Calculated properties

Ge2HfZrO6 (space group Pc), 2 + 2 superlattice; DFT (r2SCAN); formation energy -2.70 eV per atom
tetragonal MnCu2Ag2ZnAl2 (space group P4/mmm, no. 123), 2/2 SL; PET-OMat-S (machine-learned potential); formation energy -0.08 eV per atom
rock-salt SrO (space group Fm-3m); DFT (r2SCAN); formation energy -3.01 eV per atom [experiment: formation enthalpy -141.1 kcal/mol (298 K)]
orthorhombic YbNiPtAs2 (space group Cmme, no. 67), 1/1 SL; DFT (PBEsol); formation energy -0.67 eV per atom
monoclinic ScInTeSe (space group Pm, no. 6), 1/1 SL; DFT (r2SCAN) (remark: doubtful: it includes the strain energy of another functional's geometry); formation energy -1.17 eV per atom
tetragonal VFeNi2 (space group P4/mmm, no. 123); rMS-RPBEl (remark: doubtful: it includes the strain energy of another functional's geometry); formation energy -0.19 eV per atom
Ti3Pt (space group Pm-3m); hybrid DFT (HSE06) (remark: doubtful: it includes the strain energy of another functional's geometry); formation energy -0.54 eV per atom
TaN (space group P63/mmc); DFT (PBEsol); formation energy -1.25 eV per atom [experiment: TaN (phase not stated): formation enthalpy -58.2 kcal/mol (298 K)]
orthorhombic InAu2Sb (space group Amm2, no. 38); hybrid DFT (HSE06) (remark: doubtful: it includes the strain energy of another functional's geometry); formation energy -0.10 eV per atom
monoclinic Hf4Mo (space group C2/m, no. 12); hybrid DFT (HSE06) (remark: doubtful: it includes the strain energy of another functional's geometry); formation energy 0.07 eV per atom
rhombohedral AgAuC2O6 (space group R-3, no. 148), 1/1 SL; DFT (PBEsol); formation energy -0.78 eV per atom
MnNi2Pd2Cu3 (space group P4mm), 1 + 1 superlattice; mBEEF (remark: doubtful: it includes the strain energy of another functional's geometry); formation energy -0.11 eV per atom
orthorhombic Ta2Zn3Pt3 (space group Pmm2, no. 25), 1/1 SL; mBEEF (remark: doubtful: it includes the strain energy of another functional's geometry); formation energy -0.37 eV per atom
tetragonal ZrNbAl (space group P4/nmm, no. 129); DFT (r2SCAN); formation energy -0.34 eV per atom
triclinic Ba3SrCa4Sn2Si2 (space group P1, no. 1), 2/2 SL; PET-OMat-S (machine-learned potential); formation energy -0.54 eV per atom
PdRhAl4 (space group P4/nmm), 2 + 2 superlattice; DFT (PBEsol); formation energy -0.62 eV per atom
trigonal Ni4CuAu (space group P-3m1, no. 164), 2/2 SL; SevenNet-l3i5 (machine-learned potential); formation energy 0.17 eV per atom
monoclinic HfTiWAl2Ga (space group P2/m, no. 10), 2/2 SL; PET-OMat-S (machine-learned potential); formation energy -0.29 eV per atom
V6PdPt (space group P-4m2), 2 + 2 superlattice; hybrid DFT (HSE06); formation energy -0.35 eV per atom
trigonal Ti4Ga2GeC (space group P-3m1, no. 164), 1/1 SL; DFT (LDA) (remark: doubtful: it includes the strain energy of another functional's geometry); formation energy -0.58 eV per atom
orthorhombic Mn4BC (space group Pbcm, no. 57), 2/2 SL; DFT (PBEsol); formation energy -0.22 eV per atom
Fe2CoPdNi4 (space group P4/mmm), 1 + 1 superlattice; MS1; formation energy -0.12 eV per atom
tetragonal Hf4Au2AlIn (space group P4/mmm, no. 123), 1/1 SL; PET-OMat-S (machine-learned potential); formation energy -0.34 eV per atom
trigonal NbMoNi6 (space group P-3m1, no. 164), 2/2 SL; SevenNet-l3i5 (machine-learned potential); formation energy -0.19 eV per atom